With r2SCAN ΔSCF, we obtain for a Pt atom (bonded to 1 O at 2.00 Å and 9 Pt at 2.70 to 2.96 Å; bonded to the added O; in the electrode's outer plane) at interstitial O (1.9 Å into the monoclinic HfO2(010) from the electrode's outer plane) in a stack of monoclinic HfO2(010) between platinum(111) electrodes (remark: atoms' shifts narrowly missed their lab check; one small model of the interface) a core-level Pt 4f binding-energy shift (relative to the same atom without the defect) of 0.63 eV.